- double-layer Li2TeO3: r²SCAN+rVV10 (remark: this method failed a lab check: normal stiffness) normal traction–separation stiffness 48.5 GPa/nm
- bilayer CdSeO3(H2O): r²SCAN+rVV10 (remark: this method failed a lab check: normal stiffness) normal traction–separation stiffness 46.8 GPa/nm